Simulation summary

Calculations on TlLa5Te8 [I-4] with r2SCAN, averaged at 300 K yield a mean hole mass of 0.997 mₑ.